Computed values

Within MACE-MPA-0+D3(BJ) (machine-learned potential), As substituting for S in Zr2N2S [P63/mmc] (1 in 6) is found to have an energy of substitution of 2.01 eV.
N substituting for C (next to 3 Hf and 3 Ta) in HfTa2C3 [P-3m1] (1 in 12) was studied in DFT (PBE) (remark: doubtful: it includes the strain energy of another functional's geometry), where its energy of substitution equals -1.51 eV.
Within DFT (r2SCAN), P substituting for S (site 2 of 2) in Cd3SSe2 [R3] (1 in 4) is found to have an energy of substitution of 2.47 eV.
A S substitutional on Sb in half-Heusler magnesium silver antimonide (1 in 8) was studied in DFT (PBEsol), where its energy of substitution equals 0.30 eV.
Within MACE-MPA-0 (machine-learned potential), S substituting for Sb in half-Heusler ZrCoSb [F-43m] (1 in 8) is found to have an energy of substitution of 0.67 eV.
An As substitutional on Te in cinnabar-type cadmium telluride (1 in 12) was studied in PET-OMat-S+D3(BJ) (machine-learned potential), where its energy of substitution equals 1.01 eV.
Within PET-OMat-S (machine-learned potential), a Pt substitutional on Au in AuPd [R-3m] (under -0.5% of biaxial strain in the (0001) plane ({111} on the underlying cubic axes), 1 in 16) is found to have an energy of substitution of 0.26 eV.
A P substitutional on O in columbite titanium dioxide (1 in 16) was studied in DFT (PBEsol), where its energy of substitution equals 6.32 eV.
A Se substitutional on S in LaCuOS (lanthanum copper oxysulfide) [P4/nmm] (1 in 8) was studied in AM05 (remark: doubtful: it includes the strain energy of another functional's geometry), where its energy of substitution equals 0.15 eV.
Within DFT (PBEsol), a Mn substitutional on Cd (next to 3 S and 1 Te) in Cd<sub>2</sub>STe [P3m1] (under +3% of biaxial strain in the (0001) plane (on the ordered crystal's own axes), 1 in 18) is found to have an energy of substitution of 0.78 eV.
A W substitutional on Nb in Mo<sub>3</sub>N<sub>4</sub>Nb [P-6m2] (1 in 4) was studied in DFT (PBEsol), where its energy of substitution equals 1.39 eV.
Within DFT (PBE), a Zn substitutional on Ga in GaInN<sub>3</sub>Sc [P3m1] (1 in 4) is found to have an energy of substitution of 2.08 eV.